DFT results

formula; symmetry; case; functional; remark; result; measured
Cd4ZnTe5; I-4; -; HSE; -; "theoretical widest band gap in the vicinity of the Fermi level 1.736 eV; theoretical ε(lowest unoccupied) − ε(highest occupied) 1.736 eV"; Cd0.8Zn0.2Te (alloy, F-43m): optical gap 1.57 eV (300 K, transmission cut-on energy, optical transmission)
hexagonal PdNiSn; #189; (10-10) facet, film thickness 18.4 Å; MACE-MPA-0 (machine-learned potential); -; surface formation energy 1.26 J m-2; -
orthorhombic TiSi; #63; (010) facet, film thickness 14.0 Å; GGA-PBEsol; -; surface formation energy 2.17 J m-2; -
orthorhombic Ca6As3O2; #69; phosphorus-for-arsenic substitution (8-fold site), site fraction 1/9; GGA-PBEsol; -; near-Fermi-level density of states (DOS, window half-width ≈ 0.4 eV) 0.491 states/eV per atom; -
tetragonal MnNi2Zn; #139; (100) facet, film thickness 7.5 Å; HSE12s; doubtful: the cells may be in different spin or electronic states, so their differences needn't come from the stated change; "near-Fermi-level density of states (DOS, window half-width ≈ 0.2 eV) 0.281 states/eV per atom; spin polarisation of the electronic states near the Fermi level -20.19 %"; -
tetragonal CaPtSiGe2; #107; -; rev-vdW-DF2; -; near-Fermi-level density of states (DOS, window half-width ≈ 0.4 eV) 0.333 states/eV per atom; -
tetragonal In2SnTe; #122; -; HSE; -; theoretical ε(lowest unoccupied) − ε(highest occupied) 0.188 eV; -
PdCu2Sn2; P-6m2; -; r2SCAN+SOC; -; near-Fermi-level density of states (DOS, window half-width ≈ 0.2 eV) 0.262 states/eV per atom; -
tetragonal MgIr2O6; #136; (001) facet, film thickness 18.5 Å; vdW-DF3-opt1; doubtful: it includes the strain energy of another functional's geometry; surface formation energy 2.65 J m-2; -
rhombohedral La8AsSe4S3; #166; yttrium-for-lanthanum substitution (next to 3 S and 3 Se), site fraction 1/16; PET-OMAD-S (machine-learned potential); -; substitution energy E_sub 0.12 eV; -
tetragonal TaCo4Al5; #123; (110) facet, film thickness 4.0 Å; mBEEF; doubtful: it includes the strain energy of another functional's geometry; surface formation energy 2.43 J m-2; -
ScZrRuGa; P4mm; -; PET-OMAD-S (machine-learned potential); without LO-TO splitting; highest-frequency Γ mode without LO–TO splitting 270 cm-1; -